First-principles data

Si(100)-p(2×2) (clean, buckled dimers), surface Si atom (bonded to 3 Si, and to O of the adsorbate; 0.2 Å below the adsorbate-free surface's top heavy atom) beside reacted SiMe3(OMe) (split into C3H9OSi (on Si) and CH3 (on Si)), at a coverage of 0.85/nm²
functional: r²SCAN+rVV10
remark: other products may be lower
shortest Si–Si bond length: 2.38 Å
largest bond length d(Si–Si): 2.41 Å
surface–adsorbate Si–O bond length: 1.63 Å